Calculated properties

| formula | system | functional | remark | result |
|---|---|---|---|---|
| CH₂C(O)CC(C)O_ads on molybdenum (110) | - | optB88-vdW//rev-vdW-DF2 | the same calculation in rev-vdW-DF2 missed its lab check | energy of formation from CH₄(g), H₂O(g) and H₂(g) 4.47 eV |
| O_i in low-density a-InGaZnO₄ (ρ = 5.53 g/cm³) | at a site where it rests at charge 0 as a peroxide ion, with O bonded to Zn at 1.89 Å, In at 2.10 Å, and O bonded to Ga at 1.88 Å, Zn at 2.13 Å, Fermi level at the conduction band minimum, against ½O2 | HSE | a learned potential made the glass; not checked against measurements, and a related check on crystals missed; a single hole may be bound too weakly; one site in one model; includes a lasting rearrangement of the glass | E_form, charge state -1 0.61 eV |
| CH₃CHC adspecies on the Al termination of RuAl(100) | - | optB88-vdW//rev-vdW-DF2 | the same calculation in rev-vdW-DF2 missed its lab check | formation energy ΔE_f with respect to gaseous CH₄ and H₂ 3.47 eV |
| CHCHCHCHC adsorbed on Al/Ir-terminated IrAl(110) | - | optB88-vdW//rev-vdW-DF2 | the same calculation in rev-vdW-DF2 missed its lab check | formation energy ΔE_f with respect to gaseous CH₄ and H₂ 6.06 eV |